Computed values

## F in place of one N atom in the top plane of the N-terminated ε-TaN(10-11) surface
BEEF-vdW on rescaled rev-vdW-DF2 geometries results
remark: the same calculation in rev-vdW-DF2 missed its lab check on pure metals; metastable, as the impurity lies lower away from the site
substitution energy (F taken from gaseous HF minus ½ H2, N returned to gaseous NH3 minus 3/2 H2): 0.65 eV
segregation energy E_seg with respect to the same type of site at a depth of 4.8 Å (negative if this site is favoured): -2.90 eV

## bare Ta(110), ordered monolayer of the thiol C8H18S (R-SH → RS* + ½ H2, R = octyl)
rev-vdW-DF2 results
remark: this kind of calculation missed its lab check
packing density with the lowest energy per molecule among 3.72, 4.35 and 5.21: 3.72 molecules/nm²

## silicon-rich amorphous SiN:H containing 13 at.% hydrogen (modeled as Si₅₂N₅₆H₁₆), reaction Si-N + NH3 → Si-NH2 + H-N of one molecule with one Si-N bond, at one 1.83 Å bond picked for a low product, with the attacked Si bonded to 3 N and 1 Si, and the leaving N to 3 Si at angles of 114° and 125° to the bond
PBE0-D3(BJ) on r²SCAN+rVV10 geometries results
remark: the same calculation in r2SCAN+rVV10 missed its lab check on reaction energies; the glass is a bond-switching model
ΔE_rxn (vs. free molecule + empty glass, negative = favourable): -1.00 eV

## Mo₃Al (space group Pm-3n), Ti substituting for Al (Ti_Al)
r²SCAN + defect scattering theory results
remark: not checked against measurements
dρ_0/dc (c → 0): 15.6 μΩ cm per at.%